Calculated properties

Task: estimate the AMSET without the carriers' screening of phonons (r²SCAN's bands fitted to HSE06's, with spin-orbit coupling) result for rhombohedral ScGa(BO3)2 (R-3).
Answer: share of polar phonons in the pure crystal's scattering of electrons at 900 K 94 %, ratio of the best axis's peak power factor with electrons at 900 K by AMSET to the worst axis's at that doping 2.6, peak power factor with electrons at 900 K by AMSET along the best axis 2.2 μW/(cm K²), conductivity with 10¹⁹ electrons per cm³ at 900 K by AMSET 0.00 S/cm and mobility with 10¹⁹ electrons per cm³ at 900 K by AMSET 0.0 cm²/(V s)

Q: What does r²SCAN give for CoPdSn4 (P4/mmm)?
A: The bulk modulus is 88 GPa.

Task: estimate the Boltzmann equation in the hybrid HSE06, with Sc's mass set to 167.3 result for orthorhombic Sc2GaTe (Cmcm) (temperature: 300, grain: 20, mass of: Sc, mass: 167.3) (remark: without scattering by electrons; metallic, and in good metals electrons carry most of the heat; the lattice part leaves out scattering by electrons, so may be too high).
Answer: mean lattice thermal conductivity at 300 K by the Boltzmann equation in HSE06, with one element's mass changed 4.64 W/(m K), lattice thermal conductivity in its best direction at 300 K by the Boltzmann equation in HSE06, with one element's mass changed 6.18 W/(m K), lattice thermal conductivity in its worst direction at 300 K by the Boltzmann equation in HSE06, with one element's mass changed 1.94 W/(m K), ratio of the best direction's lattice thermal conductivity to the worst's at 300 K by the Boltzmann equation in HSE06, with one element's mass changed 3.19, mean lattice thermal conductivity with one isotope of each element at 300 K by the Boltzmann equation in HSE06, with one element's mass changed 4.68 W/(m K) and lattice thermal conductivity along a at 300 K by the Boltzmann equation in HSE06, with one element's mass changed 5.81 W/(m K)

Task: estimate the r²SCAN+rVV10 result for CsTmCdTe3 (Cmcm).
Answer: formation energy -1.28 eV/atom